Calculations on Pr2Ni3Ga (R-3m, no. 166) with GGA-PBEsol yield a ΔH_f of -0.34 eV atom⁻¹.

Calculations on CuSi (Immm, no. 71) with GGA-PBEsol yield a calculated band gap of 0.00 eV.

With r²SCAN, we obtain for ordered In0.5Ga1.5O3 (P-1, no. 2) a Debye-averaged speed of sound of 3.74 km/s, a maximum speed of sound in any direction of 7.44 km/s, a min. single-crystal sound speed (all directions) of 2.73 km/s, a longitudinal acoustic impedance of the polycrystalline aggregate of 39.8 MRayl and a κ_min (Cahill, 300 K) of 1.20 W/(m K).

Calculations on Pd3Sn2Sb (Pnma) with RPBE (remark: on (031)) yield an E_pzc from RPBE of -0.43 V and a C_dl (RPBE) of 17.2 μF/cm².

When NiTe (P63/mmc) is measured, the formation enthalpy is -39 kJ/mol (298 K). Calculations on NiTe (P4/nmm, no. 129) with r²SCAN+rVV10 yield a ΔH_f of -0.16 eV atom⁻¹.

With r²SCAN+rVV10, we obtain for NiAs-type NiBi (P63/mmc) a volume of 18.9 Å³/atom.

With r²SCAN, we obtain for TmIrO4(100) (P21/c, no. 14) a DFT-r2SCAN adsorption energy of atomic oxygen of 2.652 eV, an OOH adsorption energy (r2SCAN) of 3.96 eV and a ΔE(O*) − ΔE(OOH*) computed with r2SCAN of -1.31 eV.

Calculations on TaRu2Pt (P4/mmm, no. 123) with r²SCAN yield a volume of 14.8 Å³/atom.

With r²SCAN+D4, we obtain for HgGa2Se2 (R-3m, no. 166) (remark: with spin-orbit coupling) a ΔE vs. competing phases of 56 meV atom⁻¹.

Calculations on PdSbO4 (P21/c, no. 14) (non-spin-polarized) with r²SCAN yield a density of 6.94 g/cm³, an atomization energy per atom of 4.03 eV atom⁻¹ and a N(E_F) of 0.45 per eV per atom.

Calculations on Zn3In2F8 (C2/m, no. 12) with r²SCAN+rVV10 yield a volume of 16.5 Å³/atom.

Calculations on SrPd2Zn3 (P6/mmm, no. 191) with MS2 yield a volume of 17.9 Å³/atom.

With r²SCAN+U, we obtain for NiSn(BO3)2 (R-3, no. 148) (remark: the magnetic order is undecided) a largest site-resolved magnetic moment of 1.74 μ_B, a magnetization of 0.25 T and an energetic preference for ferromagnetism over the lowest-lying alternative ordering of 0.0 meV per magnetic atom.

Calculations on Zr3Pd (Cmcm, no. 63) with r²SCAN yield a rigidity modulus of 31 GPa and a Young's modulus E of 85 GPa.

With r²SCAN, we obtain for tetragonal NbRu a magnetization M of 0.00 Bohr magnetons per atom.

Calculations on a neutral N vacancy defect in Zn2GeON2 (P63mc, no. 186) with r²SCAN yield a change in net spin moment caused by a single vacancy of 1 μ_B.

Experiment gives BiFeO3 (R3c) a density of 8.31 g/cm³ (polycrystal, pycnometer). Calculations on α-BiFeO3 with r²SCAN+U yield a density of 8.29 g/cm³ and a ΔE vs. competing phases of 4 meV atom⁻¹.

Calculations on ScZr4N4 (I4/m, no. 87) with r²SCAN yield a magnetization M of 0.00 Bohr magnetons per atom.

Calculations on Gd2Rh2Pb(010) (Cmmm, no. 65) with RPA, on RPBE's structures yield a H adsorption energy (RPA) of -0.81 eV.

With HSE, we obtain for InGaSnO5 (P2/m) a calculated band gap of 3.26 eV.

With r²SCAN, we obtain for YGaN2 (Pna21, no. 33) a density of 5.41 g/cm³, a ΔE vs. competing phases of 181 meV atom⁻¹ and an atomization energy per atom of 5.26 eV atom⁻¹.

Calculations on double perovskite LiBa2OsO6 with r²SCAN yield a degree of elongation of the equilibrium particle shape of 1, a degree of flatness of the equilibrium particle shape of 1, a surface area fraction of the dominant form on the equilibrium crystal shape of 57 %, a weighted surface energy of the Wulff shape of 0.666 J m-2, a formation energy of a 5-nanometer particle of -2.182 eV atom⁻¹ and a sphericity Ψ of the equilibrium particle shape of 0.91.

With r²SCAN, we obtain for Li24Nb7VO32 (R3m, no. 160) a rigidity modulus of 65 GPa and a Young's modulus E of 160 GPa.

With PBEsol against the same structure relaxed again, we obtain for MgTaRu2 (Fm-3m, no. 225) (compare: structure) a PBEsol energy relative to the lower-energy structure in its trial report of 10 meV atom⁻¹.